Computed values

| crystal | case | functional | remark | length of the shortest adsorbate-to-surface Hf-Ga bond [angstrom] | length of the shortest adsorbate-to-surface N-Ga bond [angstrom] | length of the shortest adsorbate-to-surface Hf-H bond [angstrom] | largest Δr(Hf–N) upon adsorption [angstrom] | largest Δr(C–N) upon adsorption [angstrom] | largest Δr(C–H) upon adsorption [angstrom] |
|---|---|---|---|---|---|---|---|---|---|
| Hf(NMe2)4 adsorbed on GaN(0001), with H on three in four of the top Ga atoms | coverage 0.95 per nm², intact | r2SCAN+rVV10 | the slab has an unscreened polarization field; a bond of the surface opens | 3.32 | 2.07 | 2.08 | 0.318 | 0.045 | -0.011 |